ScHfTi₂O₄ (P2/m) / SevenNet-l3i5 (machine-learned potential) / formation energy: -2.5 eV per atom